First-principles data

ordered Ti₀.₇₅Hf₀.₂₅Zn in P4/mmm, No. 123 was studied in MACE-MPA-0 (machine-learned potential), where its second-order elastic constant C44 equals 97.55 GPa and its Voigt-Reuss-Hill Poisson ratio ν_VRH equals 0.300.
Within SevenNet-l3i5 (machine-learned potential), Ru2CuAl3 in P4/mmm is found to have a second-order elastic constant C44 of 48.07 GPa, a Voigt-Reuss-Hill Poisson ratio ν_VRH of 0.343, a longitudinal wave velocity of the polycrystalline aggregate of 5.546 km/s, a transverse sound velocity vt of the polycrystalline aggregate of 2.712 km/s and an elastic Debye temperature θD of 380.8 K.
Within PET-OMAD-S (machine-learned potential), NbTa₂C₂ in R3̄m, No. 166 is found to have a second-order elastic constant C44 of 125.1 GPa, a Voigt-Reuss-Hill Poisson ratio ν_VRH of 0.281, a longitudinal wave velocity of the polycrystalline aggregate of 5.683 km/s, a transverse sound velocity vt of the polycrystalline aggregate of 3.135 km/s and an elastic Debye temperature θD of 447.0 K.
Within PET-OMat-S (machine-learned potential), CdAg₂VS₄ in I4̄, No. 82 is found to have a second-order elastic constant C44 of 19.82 GPa, a Voigt-Reuss-Hill Poisson ratio ν_VRH of 0.378, a longitudinal wave velocity of the polycrystalline aggregate of 4.098 km/s, a transverse sound velocity vt of the polycrystalline aggregate of 1.817 km/s and an elastic Debye temperature θD of 213.8 K.
Within PET-OMAD-S (machine-learned potential), MgCd₂HgTe₄ in I4̄2m, No. 121 is found to have a second-order elastic constant C44 of 16.19 GPa, a Voigt-Reuss-Hill Poisson ratio ν_VRH of 0.369, a longitudinal wave velocity of the polycrystalline aggregate of 3.002 km/s, a transverse sound velocity vt of the polycrystalline aggregate of 1.369 km/s and an elastic Debye temperature θD of 141.6 K.
Within PET-MAD-S 1.6 (machine-learned potential), In2AlP2Sb in P-3m1 is found to have a second-order elastic constant C44 of 28.67 GPa, a Voigt-Reuss-Hill Poisson ratio ν_VRH of 0.342, a longitudinal wave velocity of the polycrystalline aggregate of 4.274 km/s, a transverse sound velocity vt of the polycrystalline aggregate of 2.096 km/s and an elastic Debye temperature θD of 252.4 K.
Within DFT-PBEsol, HfPdZn2 in F-43m is found to have a second-order elastic constant C44 of 61.52 GPa and a Voigt-Reuss-Hill Poisson ratio ν_VRH of 0.411.
ordered Hf₀.₅Zr₀.₅Au in P4mm, No. 99 was studied in MACE-MPA-0 (machine-learned potential), where its second-order elastic constant C44 equals 83.13 GPa, its Voigt-Reuss-Hill Poisson ratio ν_VRH equals 0.329, its longitudinal wave velocity of the polycrystalline aggregate equals 3.949 km/s, its transverse sound velocity vt of the polycrystalline aggregate equals 1.995 km/s and its elastic Debye temperature θD equals 247.4 K.
Within PET-MAD-S 1.6 (machine-learned potential), ScGaAl₂N₄ in P4̄2m, No. 111 is found to have a second-order elastic constant C44 of 126.6 GPa, a Voigt-Reuss-Hill Poisson ratio ν_VRH of 0.289, a longitudinal wave velocity of the polycrystalline aggregate of 8.654 km/s, a transverse sound velocity vt of the polycrystalline aggregate of 4.714 km/s and an elastic Debye temperature θD of 690.9 K.
ScV2Al4 in I4/mmm was studied in SevenNet-0 (machine-learned potential), where its second-order elastic constant C44 equals 31.53 GPa, its Voigt-Reuss-Hill Poisson ratio ν_VRH equals 0.354, its longitudinal wave velocity of the polycrystalline aggregate equals 6.829 km/s, its transverse sound velocity vt of the polycrystalline aggregate equals 3.245 km/s and its elastic Debye temperature θD equals 429.1 K.
magnesium germanium nitride in I4̄2d, No. 122 was studied in PET-OMAD-S (machine-learned potential), where its second-order elastic constant C44 equals 130.1 GPa, its highest Γ-point phonon frequency of the simulation cell equals 726.4 cm⁻¹, its Voigt-Reuss-Hill Poisson ratio ν_VRH equals 0.283, its longitudinal wave velocity of the polycrystalline aggregate equals 7.585 km/s, its transverse sound velocity vt of the polycrystalline aggregate equals 4.172 km/s and its elastic Debye temperature θD equals 608.4 K.
Within DFT-PBEsol, AuAgBr₆ in R3̄, No. 148 is found to have a second-order elastic constant C44 of 10.71 GPa, a Voigt-Reuss-Hill Poisson ratio ν_VRH of 0.315, a longitudinal wave velocity of the polycrystalline aggregate of 1.985 km/s, a transverse sound velocity vt of the polycrystalline aggregate of 1.032 km/s and an elastic Debye temperature θD of 113.3 K.